Hf₂Ir(001) (space group I4/mmm), 10.4 Å film by MVS => N(E) within ~0.2 eV of EF 0.809 states/eV per atom
Rh₄InSn₆(001) (space group I4̄2m), 4.8 Å film by r2SCAN+SOC => N(E) within ~0.2 eV of EF 0.502 states/eV per atom